Computed values

Crystal & Space group & Functional & Result \\
\hline
AgZnAsS$_{3}$ & Cc & DFT-r2SCAN & highest phonon frequency ω$_{max}$ 392 cm^-1; highest LO phonon frequency at Γ 392 cm^-1; average phonon frequency 184 cm^-1; Debye temperature from the mean phonon frequency 353 K; largest gap in the phonon spectrum 24 cm^-1; energy of zero-point lattice vibrations 34.2 meV/atom \\
HoMn6Sn6 & P6/mmm & DFT-r2SCAN & highest phonon frequency ω$_{max}$ 252 cm^-1; average phonon frequency 137 cm^-1; Debye temperature from the mean phonon frequency 263 K; largest gap in the phonon spectrum 0 cm^-1; energy of zero-point lattice vibrations 25.5 meV/atom; specific heat at constant volume at 298 K 0.258 J g⁻¹ K⁻¹ \\